Computed values

HSE06 on r2SCAN geometries run on P6_3mc GaN with a substitutional Ge_Ga concentration of 9.2×10²⁰ cm⁻³ (2.08% of Ga sites), without spin-orbit coupling, periodic arrangement of neutral dopant atoms, undoped bulk r2SCAN cell dimensions (remark: this method missed its lab check) finished: Fermi level position above the VBM = 4.248 eV, upward shift of the absorption onset energy = 1.217 eV, m*_e,opt = 0.399 m₀, unscreened plasma energy ħω_p = 1.78 eV
TASK on r2SCAN geometries run on Ia-3 In₂O₃ with 9.5×10²⁰ W atoms/cm³ occupying 3.12% of the In positions, periodically repeated neutral dopants, site with 6 O neighbors and point symmetry 2, r2SCAN lattice constants of the pristine host, no SOC (remark: the same calculation in HSE06 missed its lab check; another form is close in energy, and other methods may prefer it) finished: Fermi level position above the VBM = 3.793 eV, upward shift of the absorption onset energy = 1.136 eV, m*_e,opt = 0.408 m₀, unscreened plasma energy ħω_p = 1.80 eV
LAK on r2SCAN geometries run on cubic SiC (3C, F-43m) doped with 4.5×10²⁰ cm⁻³ P (0.926% of the Si sites), without spin-orbit coupling, periodic arrangement of neutral dopant atoms, undoped bulk r2SCAN cell dimensions (remark: the same calculation in HSE06 missed its lab check) finished: Fermi level position above the VBM = 2.402 eV, m*_e,opt = 0.338 m₀, unscreened plasma energy ħω_p = 1.35 eV
LAK on r2SCAN geometries run on Si₃Ge (space group P-4m2) with substitutional P occupying 6.25% of the Ge sublattice (7.5×10²⁰ atoms/cm³), ordered alloy phase, periodic dopants in the neutral charge state, undoped r2SCAN lattice vectors, spin-orbit effects omitted (remark: the same calculation in HSE06 missed its lab check; the sampled k-points may miss some valleys) finished: Fermi level position above the VBM = 1.290 eV, m*_e,opt = 0.464 m₀, unscreened plasma energy ħω_p = 1.50 eV
r2SCAN meta-GGA run on 4H-SiC (P63mc) with P on 1.56% of the C sites (7.6×10²⁰ cm⁻³), periodic array of neutral dopants, site beside 4 Si (hexagonal), at the undoped r2SCAN lattice, site symmetry 3m, no spin-orbit coupling (remark: the same calculation in HSE06 missed its lab check; another form is close in energy, and other methods may prefer it) finished: Fermi level position above the VBM = 2.828 eV, m*_e,opt = 0.421 m₀, unscreened plasma energy ħω_p = 1.57 eV
TASK on r2SCAN geometries run on 3C-SiC (F-43m) containing 3.0×10²¹ cm⁻³ of substitutional P_C (6.25% of the C sublattice), without spin-orbit coupling, periodic arrangement of neutral dopant atoms, undoped bulk r2SCAN cell dimensions (remark: the same calculation in HSE06 missed its lab check; the Fermi level is uncertain) finished: Fermi level position above the VBM = 2.645 eV
TASK on r2SCAN geometries run on β-Ga₂O₃ (space group C2/m) doped with 9.5×10²⁰ cm⁻³ Si substituting for 2.5% of the Ga, charge-neutral periodic doping, site bonded to 4 oxygen atoms, cell fixed to the undoped r2SCAN lattice, no spin-orbit interaction (remark: the same calculation in HSE06 missed its lab check) finished: Fermi level position above the VBM = 4.994 eV, upward shift of the absorption onset energy = 0.947 eV, m*_e,opt = 0.441 m₀, unscreened plasma energy ħω_p = 1.73 eV
LAK on r2SCAN geometries run on ZnO (space group P63mc) doped with 2.6×10²¹ cm⁻³ Hf (6.25% of the Zn sublattice), without spin-orbit coupling, periodic arrangement of neutral dopant atoms, undoped bulk r2SCAN cell dimensions (remark: the same calculation in HSE06 missed its lab check) finished: Fermi level position above the VBM = 3.584 eV, upward shift of the absorption onset energy = 2.465 eV, m*_e,opt = 0.715 m₀, unscreened plasma energy ħω_p = 3.20 eV
HSE06 on r2SCAN geometries run on 1.5×10²¹ cm⁻³ As-doped Si₃Ge (P-4m2 host, Si-site dopant fraction 4.17%), ordered alloy, periodic array of neutral dopants, site beside 2 Si and 2 Ge, at the undoped r2SCAN lattice, site symmetry mm2, no spin-orbit coupling (remark: this method missed its lab check; another form is close in energy, and other methods may prefer it; the sampled k-points may miss some valleys) finished: Fermi level position above the VBM = 1.388 eV, m*_e,opt = 0.454 m₀, unscreened plasma energy ħω_p = 2.14 eV
LAK on r2SCAN geometries run on SiGe:Bi (F-43m, N_Bi = 8.7×10²⁰ cm⁻³, 3.7% of Si sites), ordered alloy phase, periodic dopants in the neutral charge state, undoped r2SCAN lattice vectors, spin-orbit effects omitted (remark: the same calculation in HSE06 missed its lab check; the Fermi level is uncertain) finished: Fermi level position above the VBM = 1.299 eV
TASK on r2SCAN geometries run on rhombohedral InGaZnO₄ (R3m) with Ge substituting for 11.1% of the Zn (1.4×10²¹ dopants per cm³), layered Ga/Zn ordering, periodically repeated neutral impurities, r2SCAN lattice of the pure host crystal, spin-orbit coupling not included (remark: the same calculation in HSE06 missed its lab check) finished: Fermi level position above the VBM = 4.366 eV, upward shift of the absorption onset energy = 1.700 eV, m*_e,opt = 0.601 m₀, unscreened plasma energy ħω_p = 2.50 eV
TASK on r2SCAN geometries run on Ge:Bi (Fd-3m, 3.12 at.% substitutional, N_Bi = 1.4×10²¹ cm⁻³), periodic dopants in the neutral charge state, undoped r2SCAN lattice vectors, spin-orbit effects omitted, bottom of the conduction band taken at L (remark: the same calculation in HSE06 missed its lab check; the Fermi level is uncertain; the sampled k-points may miss some valleys) finished: Fermi level position above the VBM = 1.201 eV, upward shift of the absorption onset energy = 0.546 eV
TASK on r2SCAN geometries run on heavily doped Ge (Fd-3m) with As substituting for 1.56% of the host atoms (6.8×10²⁰ cm⁻³), periodic dopants in the neutral charge state, undoped r2SCAN lattice vectors, spin-orbit effects omitted, bottom of the conduction band taken at L (remark: the same calculation in HSE06 missed its lab check; the sampled k-points may miss some valleys) finished: Fermi level position above the VBM = 1.136 eV, upward shift of the absorption onset energy = 0.474 eV, m*_e,opt = 0.173 m₀, unscreened plasma energy ħω_p = 2.33 eV
r2SCAN meta-GGA run on InGaZnO4 (R3m) with W on 11.1% of the Ga sites (1.4×10²¹ cm⁻³), crystal with Ga and Zn in separate layers, periodic array of neutral dopants, at the undoped r2SCAN lattice, site symmetry m, no spin-orbit coupling (remark: the same calculation in HSE06 missed its lab check; another form is close in energy, and other methods may prefer it) finished: Fermi level position above the VBM = 3.117 eV, upward shift of the absorption onset energy = 1.369 eV, m*_e,opt = 0.484 m₀, unscreened plasma energy ħω_p = 1.97 eV
LAK on r2SCAN geometries run on SiGe (F-43m) with P on 3.12% of the Si sites (7.3×10²⁰ cm⁻³), ordered alloy, periodic array of neutral dopants, at the undoped r2SCAN lattice, no spin-orbit coupling (remark: the same calculation in HSE06 missed its lab check) finished: Fermi level position above the VBM = 1.307 eV, m*_e,opt = 0.406 m₀, unscreened plasma energy ħω_p = 1.58 eV
r2SCAN meta-GGA run on P6_3mc ZnO with a substitutional In_Zn concentration of 8.8×10²⁰ cm⁻³ (2.08% of Zn sites), without spin-orbit coupling, periodic arrangement of neutral dopant atoms, undoped bulk r2SCAN cell dimensions (remark: the same calculation in HSE06 missed its lab check) finished: Fermi level position above the VBM = 2.173 eV, upward shift of the absorption onset energy = 1.057 eV, m*_e,opt = 0.444 m₀, unscreened plasma energy ħω_p = 1.65 eV
TASK on r2SCAN geometries run on cubic SiC (3C, F-43m) doped with 4.5×10²⁰ cm⁻³ Sb (0.926% of the Si sites), without spin-orbit coupling, periodic arrangement of neutral dopant atoms, undoped bulk r2SCAN cell dimensions (remark: the same calculation in HSE06 missed its lab check) finished: Fermi level position above the VBM = 2.290 eV, m*_e,opt = 0.309 m₀, unscreened plasma energy ħω_p = 1.41 eV
TASK on r2SCAN geometries run on 3C-SiC (F-43m) containing 1.8×10²¹ cm⁻³ of substitutional Te_Si (3.7% of the Si sublattice), neutral dopant in a -43m configuration, repeated periodically, cell clamped at the dopant-free r2SCAN lattice, SO coupling ignored (remark: the same calculation in HSE06 missed its lab check; another form is close in energy, and other methods may prefer it; the Fermi level is uncertain) finished: Fermi level position above the VBM = 2.887 eV
TASK on r2SCAN geometries run on cubic SiC (3C, F-43m) doped with 4.5×10²⁰ cm⁻³ Te (0.926% of the Si sites), without spin-orbit coupling, periodic arrangement of neutral dopant atoms, undoped bulk r2SCAN cell dimensions (remark: the same calculation in HSE06 missed its lab check) finished: Fermi level position above the VBM = 2.375 eV, m*_e,opt = 0.337 m₀, unscreened plasma energy ħω_p = 1.91 eV
TASK on r2SCAN geometries run on phosphorus-doped Si₃Ge (space group P-4m2) at a dopant concentration of 1.5×10²¹ cm⁻³ (12.5% of the germanium sites), ordered alloy phase, periodic dopants in the neutral charge state, undoped r2SCAN lattice vectors, spin-orbit effects omitted (remark: the same calculation in HSE06 missed its lab check; the sampled k-points may miss some valleys) finished: Fermi level position above the VBM = 1.322 eV, m*_e,opt = 0.461 m₀, unscreened plasma energy ħω_p = 2.12 eV
r2SCAN meta-GGA run on ZnO (space group P63mc) doped with 1.2×10²¹ cm⁻³ H (2.78% of the O sublattice), neutral dopant in a 3m configuration, repeated periodically, cell clamped at the dopant-free r2SCAN lattice, SO coupling ignored (remark: the same calculation in HSE06 missed its lab check; another form is close in energy, and other methods may prefer it) finished: Fermi level position above the VBM = 2.429 eV, upward shift of the absorption onset energy = 1.334 eV, m*_e,opt = 0.542 m₀, unscreened plasma energy ħω_p = 1.73 eV
TASK on r2SCAN geometries run on SnO₂ (space group P42/mnm) with 1.56% of the O atoms replaced by F (8.6×10²⁰ cm⁻³), without spin-orbit coupling, periodic arrangement of neutral dopant atoms, undoped bulk r2SCAN cell dimensions (remark: the same calculation in HSE06 missed its lab check) finished: Fermi level position above the VBM = 3.620 eV, upward shift of the absorption onset energy = 1.133 eV, m*_e,opt = 0.389 m₀, unscreened plasma energy ħω_p = 1.75 eV
r2SCAN meta-GGA run on Sn-doped InAs (F-43m, 6.25% of In sites substituted, 1.1×10²¹ cm⁻³), neutral dopants in a periodic supercell, lattice constants fixed at the undoped r2SCAN+rVV10 values, without SOC (remark: the same calculation in HSE06 missed its lab check; the sampled k-points may miss some valleys) finished: Fermi level position above the VBM = 1.417 eV, upward shift of the absorption onset energy = 1.408 eV, m*_e,opt = 0.265 m₀, unscreened plasma energy ħω_p = 2.40 eV
LAK on r2SCAN geometries run on ZnO (space group P63mc) doped with 1.2×10²¹ cm⁻³ Lu (2.78% of the Zn sublattice), without spin-orbit coupling, periodic arrangement of neutral dopant atoms, undoped bulk r2SCAN cell dimensions (remark: the same calculation in HSE06 missed its lab check) finished: Fermi level position above the VBM = 2.660 eV, upward shift of the absorption onset energy = 1.334 eV, m*_e,opt = 0.470 m₀, unscreened plasma energy ħω_p = 1.86 eV
TASK on r2SCAN geometries run on InGaZnO₄ (space group R3m) with 4% Zr substitution on the Ga sublattice (4.9×10²⁰ cm⁻³), layered Ga/Zn ordering, periodically repeated neutral impurities, r2SCAN lattice of the pure host crystal, spin-orbit coupling not included (remark: the same calculation in HSE06 missed its lab check) finished: Fermi level position above the VBM = 3.397 eV, upward shift of the absorption onset energy = 0.735 eV, m*_e,opt = 0.374 m₀, unscreened plasma energy ħω_p = 1.35 eV
LAK on r2SCAN geometries run on Ta-doped SnO₂ (P42/mnm, 4.17% of Sn sites substituted, 1.1×10²¹ cm⁻³), without spin-orbit coupling, periodic arrangement of neutral dopant atoms, undoped bulk r2SCAN cell dimensions (remark: the same calculation in HSE06 missed its lab check; the Fermi level is uncertain) finished: Fermi level position above the VBM = 3.510 eV, upward shift of the absorption onset energy = 1.508 eV
LAK on r2SCAN geometries run on SiGe:Bi (F-43m, N_Bi = 7.3×10²⁰ cm⁻³, 3.12% of Si sites), ordered alloy phase, periodic dopants in the neutral charge state, undoped r2SCAN lattice vectors, spin-orbit effects omitted (remark: the same calculation in HSE06 missed its lab check; the band is ill-defined at some k-points; the Fermi level is uncertain) finished: Fermi level position above the VBM = 1.252 eV
r2SCAN meta-GGA run on SnO₂ (space group P42/mnm) with 1.04% of the O atoms replaced by H (5.7×10²⁰ cm⁻³), without spin-orbit coupling, periodic arrangement of neutral dopant atoms, undoped bulk r2SCAN cell dimensions (remark: the same calculation in HSE06 missed its lab check) finished: Fermi level position above the VBM = 2.709 eV, upward shift of the absorption onset energy = 1.050 eV, m*_e,opt = 0.385 m₀, unscreened plasma energy ħω_p = 1.44 eV
TASK on r2SCAN geometries run on SiGe:Sb (F-43m, N_Sb = 7.3×10²⁰ cm⁻³, 3.12% of Si sites), ordered alloy phase, periodic dopants in the neutral charge state, undoped r2SCAN lattice vectors, spin-orbit effects omitted (remark: the same calculation in HSE06 missed its lab check) finished: Fermi level position above the VBM = 1.303 eV, m*_e,opt = 0.359 m₀, unscreened plasma energy ħω_p = 1.68 eV
TASK on r2SCAN geometries run on cubic SiC (3C, F-43m) doped with 4.5×10²⁰ cm⁻³ Sb (0.926% of the C sites), without spin-orbit coupling, periodic arrangement of neutral dopant atoms, undoped bulk r2SCAN cell dimensions (remark: the same calculation in HSE06 missed its lab check) finished: Fermi level position above the VBM = 2.028 eV, m*_e,opt = 0.307 m₀, unscreened plasma energy ħω_p = 1.42 eV
r2SCAN meta-GGA run on InGaZnO₄ (space group R3m) with 4% Ti substitution on the Ga sublattice (4.9×10²⁰ cm⁻³), layered Ga/Zn ordering, periodically repeated neutral impurities, r2SCAN lattice of the pure host crystal, spin-orbit coupling not included (remark: the same calculation in HSE06 missed its lab check) finished: Fermi level position above the VBM = 2.563 eV, upward shift of the absorption onset energy = 0.821 eV, m*_e,opt = 0.361 m₀, unscreened plasma energy ħω_p = 1.37 eV
LAK on r2SCAN geometries run on Ia-3 In₂O₃ with 9.5×10²⁰ Sn atoms/cm³ occupying 3.12% of the In positions, periodically repeated neutral dopants, site with 6 O neighbors and point symmetry -3, r2SCAN lattice constants of the pristine host, no SOC (remark: the same calculation in HSE06 missed its lab check; another form is close in energy, and other methods may prefer it) finished: Fermi level position above the VBM = 3.036 eV, upward shift of the absorption onset energy = 1.134 eV, m*_e,opt = 0.394 m₀, unscreened plasma energy ħω_p = 1.83 eV